formula, symmetry, method, result
YTi4N5, P3, r²SCAN, volumetric mass density 5.28 g/cc; energy above the lowest-energy combination of other phases 91 meV atom⁻¹; cohesive energy (E_coh) 6.53 eV per atom; Fermi-level density of states 0.31 per eV per atom
K3LiMg2Mn2Zn7P8Te, Cm, r²SCAN, volumetric mass density 3.61 g/cc; energy above the lowest-energy combination of other phases 45 meV atom⁻¹; cohesive energy (E_coh) 2.81 eV per atom